Compound & Space group & Theory & Remark & Mixing enthalpy with respect to P21/m V2O5 and P21/m Nb2O5 [meV/atom] \\
\hline
niobium vanadium oxide (NbV3O10) & Pm & DFT (LDA) & doubtful: it includes the strain energy of another functional's geometry & 16.17 \\